Simulation summary

Compound  Symmetry  Functional  Result
tetragonal LaFeRhP₂  No. 119  r2SCAN meta-GGA  lanthanum 5d density of states at the Fermi energy per eV per lanthanum atom 0.71; lanthanum 4f density of states at the Fermi energy per eV per lanthanum atom 0.12; iron 3d density of states at the Fermi energy per eV per iron atom 1.22; rhodium 4d density of states at the Fermi energy per eV per rhodium atom 0.69; phosphorus 3p density of states at the Fermi energy per eV per phosphorus atom 0.31
rhombohedral Y₈ZnGe₃Te₄  No. 166  r2SCAN+rVV10  yttrium 4d density of states at the Fermi energy per eV per yttrium atom 0.53; zinc 3d density of states at the Fermi energy per eV per zinc atom 0.010; germanium 4s density of states at the Fermi energy per eV per germanium atom 0.002; germanium 4p density of states at the Fermi energy per eV per germanium atom 0.13; tellurium 5s density of states at the Fermi energy per eV per tellurium atom 0.003; tellurium 5p density of states at the Fermi energy per eV per tellurium atom 0.059
RuSb4  C2/c  r2SCAN+rVV10  ruthenium 4d density of states at the Fermi energy per eV per ruthenium atom 0.063; antimony 5s density of states at the Fermi energy per eV per antimony atom 0.006; antimony 5p density of states at the Fermi energy per eV per antimony atom 0.018
monoclinic Sr₆CaY₂Cu₆Ga₃O₂₁  No. 9  r2SCAN meta-GGA  oxygen 2p density of states at the Fermi energy per eV per oxygen atom 0.084
Ba2Pt2Sn  Immm  r2SCAN meta-GGA  barium 5d density of states at the Fermi energy per eV per barium atom 0.37; platinum 5d density of states at the Fermi energy per eV per platinum atom 0.29; tin 5s density of states at the Fermi energy per eV per tin atom 0.052; tin 5p density of states at the Fermi energy per eV per tin atom 0.87
La2YHfN4  P2/m  r2SCAN meta-GGA  lanthanum 5d density of states at the Fermi energy per eV per lanthanum atom 0.34; lanthanum 4f density of states at the Fermi energy per eV per lanthanum atom 0.053; yttrium 4d density of states at the Fermi energy per eV per yttrium atom 0.15; hafnium 5d density of states at the Fermi energy per eV per hafnium atom 0.19; nitrogen 2p density of states at the Fermi energy per eV per nitrogen atom 0.059
cubic Cu₃MgFe₄O₁₂  No. 204  r2SCAN+U  copper 3d density of states at the Fermi energy per eV per copper atom 0.034; iron 3d density of states at the Fermi energy per eV per iron atom 0.094; oxygen 2p density of states at the Fermi energy per eV per oxygen atom 0.10
monoclinic Pd₃Pt₂In₄  No. 12  r2SCAN meta-GGA  palladium 4d density of states at the Fermi energy per eV per palladium atom 0.20; platinum 5d density of states at the Fermi energy per eV per platinum atom 0.20; indium 5s density of states at the Fermi energy per eV per indium atom 0.054; indium 5p density of states at the Fermi energy per eV per indium atom 0.25
cubic TaW₇  No. 229  r2SCAN meta-GGA  tantalum 5d density of states at the Fermi energy per eV per tantalum atom 0.23; tungsten 5d density of states at the Fermi energy per eV per tungsten atom 0.30
orthorhombic TaRu₆Ga₅  No. 65  r2SCAN meta-GGA  tantalum 5d density of states at the Fermi energy per eV per tantalum atom 0.20; ruthenium 4d density of states at the Fermi energy per eV per ruthenium atom 1.11; gallium 4s density of states at the Fermi energy per eV per gallium atom 0.015; gallium 4p density of states at the Fermi energy per eV per gallium atom 0.12
tetragonal RbKAl₂Sn₂  No. 99  r2SCAN meta-GGA  aluminum 3p density of states at the Fermi energy per eV per aluminum atom 0.087; tin 5s density of states at the Fermi energy per eV per tin atom 0.009; tin 5p density of states at the Fermi energy per eV per tin atom 0.35
BaIr  P63/mmc  r2SCAN meta-GGA  barium 5d density of states at the Fermi energy per eV per barium atom 0.28; iridium 5d density of states at the Fermi energy per eV per iridium atom 0.38